Formula & Symmetry & Theory & Result & lab value \\
\hline
trigonal thallium(I) oxide & P3̄m1 & r2SCAN+rVV10 & ρ_calc 10.32 g/cm³; formation energy with respect to competing phases -82 meV atom⁻¹; cohesive energy 3.20 eV per atom & Tl2O (R-3m): cohesive energy = 2.69 eV per atom (heats of formation); Tl2O (rhombohedral, R-3m): density = 10.36 g/cm³ \\
KAlSe2 & I4/mcm & r2SCAN & magnetization M 0.00 μ_B/atom & - \\